NiPdSi₂ (#26) by r2SCAN meta-GGA => mean energy of a set of vacancies 1.12 eV
Hf₄N₅ (#12), (201)-oriented surface by r2SCAN meta-GGA => work function 3.12 eV
As₇In₃₂P₂₄Pd (#8) by r2SCAN+rVV10 => density 5.02 g/cm³, energy above competing phases 46 meV/atom, cohesive energy 3.37 eV/atom, states at Fermi level 0.12 per eV per atom
Y2MnSe4 (Fd-3m) by r2SCAN+U => shear modulus 21 GPa, Young's modulus 56 GPa